r2SCAN+rVV10 gives PaI4F (I4/m) a calculated direct gap Eg,dir with spin-orbit coupling included of 1.23 eV.